DFT results

At the HSE06 on r2SCAN geometries level, an O atom (bonded to 1 In, 1 Ga and 1 Zn; 2.89 Å from the defect) at interstitial H (charge -1; as H on metal; nearest metals Zn at 1.7 Å, In at 1.9 Å, Ga at 3.1 Å, Ga at 3.4 Å and Zn at 3.4 Å) in amorphous InGaZnO4 of low density (5.53 g/cm³) (remark: such values missed their lab check; a learned potential made the glass; usually not the lowest form at this charge) shows a C_Q(¹⁷O) of 5.35 MHz.